Calculated properties

tetragonal Rh2CoGe (space group I4/mmm, tetragonal), on the lattice of Rh2CoSn | DFT-LDA | density of states within about 0.2 eV of the Fermi level: 1.135 states/eV per atom | mean Fermi velocity: 2.458 10⁵ m/s | spin polarisation near the Fermi level: -43.84 % | largest spin moment on one atom: 1.696 μB | magnetocrystalline anisotropy (positive for an easy axis): -0.168 meV/atom | magnetocrystalline anisotropy per volume (positive for an easy axis): -1.946 MJ/m³
tetragonal Pu2Pt2Ge (space group P4/mbm, tetragonal) | PET-OMat-S (machine-learned potential) (remark: not the ground state) | volume: 21.4 Å³/atom
trigonal Hf4ZrSe8Te2 (space group P3m1, trigonal) | r2SCAN+rVV10 | energy of formation: -1.44 eV/atom
rhombohedral La2PtNi3 (space group R-3m, rhombohedral), on the lattice of Ca2PtNi3 | r²SCAN | mean distance to the nearest neighbour: 2.694 Å | mean distance from the La site to its 16 nearest neighbours: 3.042 Å
rhombohedral B5PAs3Sb (space group R3m, rhombohedral) | MACE-MPA-0 (machine-learned potential) (remark: without LO-TO splitting) | top optical phonon: 577 cm-1
monoclinic Ca2Si3O8 (space group C2/m, monoclinic), -1% biaxial strain in the (001) plane | AM05 | calculated band gap: 4.50 eV
cubic Ni2GeO4 (space group Fd-3m, cubic), at 2.5 GPa | DD-r2SCANH | onset of strong absorption (10 per μm): 4.325 eV | reflectance at 589 nm: 11.66 % | refractive index at 589 nm: 2.037 | extinction coefficient at 589 nm: 0.000 | refractive index at 193 nm: 2.622 | extinction coefficient at 193 nm: 0.471
Ca2Ir3As4 (space group P4mm) | BLYP | density of states within about 0.2 eV of the Fermi level: 0.386 states/eV per atom
TlNaBi2Ti4O12 (space group Amm2) | HSE | volume: 13.5 Å³/atom
SnPtS4 (space group P-4m2) | PET-OMat-S (machine-learned potential) | shear modulus (Hill average): 27.83 GPa | Young's modulus (Hill average): 69.05 GPa | highest zone-centre vibration of the computed cell: 340.9 cm⁻¹ | energy relative to the Imma order: 3.060 meV/atom | Poisson's ratio (Hill average): 0.240 | longitudinal speed of sound in a polycrystal: 3.896 km/s
tetragonal Co3Rh5 (space group P4/mmm, tetragonal) | MACE-MPA-0 (machine-learned potential) | energy of formation: 0.06 eV/atom
trigonal MgHg5S2Te4 (space group P3m1, trigonal) | PET-OMat-S (machine-learned potential) | elastic constant C44: 11.43 GPa | Poisson's ratio (Hill average): 0.340 | longitudinal speed of sound in a polycrystal: 2.829 km/s | transverse speed of sound in a polycrystal: 1.393 km/s | elastic Debye temperature: 145.0 K
trigonal PbGe14Si (space group P3m1, trigonal) | OFR2 | density of states within about 0.4 eV of the Fermi level: 0.101 states/eV per atom
Pb4SSe2Te (space group F222), +3% biaxial strain in the (110) plane | r²SCAN | volume: 31.4 Å³/atom
monoclinic ZrTiN2 (space group C2, monoclinic), -1.5% biaxial strain in the (010) plane | r²SCAN | lattice constant a: 10.69 Å | lattice constant b: 6.344 Å | lattice constant c: 5.329 Å | density: 6.515 g/cm³ | mean distance to the nearest neighbour: 2.142 Å | shortest distance from Ti to its first shell of neighbours: 2.108 Å
tetragonal Ag2FeCuP2O8 (space group P-4, tetragonal), +3% uniaxial strain along [001] | r2SCAN+rVV10 | net moment: 0.36 μB/atom
hexagonal MoP (space group P63/mmc, hexagonal) | GGA-PBEsol | density of states within about 0.2 eV of the Fermi level: 0.417 states/eV per atom | mean Fermi velocity: 6.032 10⁵ m/s
trigonal Mn2Ga2Si (space group P-3m1, trigonal), no spin | vdW-DF2 | density of states within about 0.4 eV of the Fermi level: 1.277 states/eV per atom
AlPbTe3 (space group P-31m) | rev-vdW-DF2 | volume: 31.8 Å³/atom
Ti2FePt9 (space group P4/mmm) | GGA-PBEsol (remark: not the ground state) | lowest optical phonon at the zone centre (negative if imaginary): 69.01 cm⁻¹
trigonal PbMg2Cl6 (space group P-31m, trigonal), +3.38% shear strain between [1-100] and [11-20] | LAK | median energy of the optical transitions: 9.934 eV | energy relative to the unstrained cell: 1.629 meV/atom | shear stress: 0.610 GPa
rhombohedral KScTe2 (space group R-3m, rhombohedral) | GGA-PBEsol | energy of formation: -1.25 eV/atom
tetragonal NbRh2 (space group I4/mmm, tetragonal) | HSE | volume: 14.9 Å³/atom
SrAl2S4 (space group I422) | MVS | mean electron mass: 0.60 m_e
Fe4Co4SiGe3 (space group P-1) | GGA-PBEsol | energy of formation: -0.24 eV/atom
monoclinic Al5GaPN2Sb3 (space group Cm, monoclinic) | SG4 | energy of formation: -0.16 eV/atom
trigonal LaYSn2Sb2O12 (space group P31m, trigonal), +0.75% biaxial strain in the (0001) plane | PET-MAD-S 1.6 (machine-learned potential) | energy relative to the unstrained cell: 1.331 meV/atom | mean in-plane stress, positive in tension: 2.078 GPa
GeBiSbTe4, two-dimensional crystal | MS2 (remark: doubtful) | ionization energy: 5.24 eV
monoclinic ZnTa2O6 (space group C2, monoclinic) | HSE | calculated band gap: 5.53 eV; vs experiment: ZnTa2O6 (Pbcn): band gap 4.36 eV
Li2MnCl4 (space group I-42m) | WC (remark: doubtful) | hole mass (harmonic mean over directions): 2.642 m_e
tetragonal CaCuOSe (space group P4/nmm, tetragonal) | r²SCAN | calculated band gap: 0.00 eV
tetragonal Pd2B (space group I4/mcm, tetragonal) | PET-OMat-S (machine-learned potential) | energy of formation: -0.09 eV/atom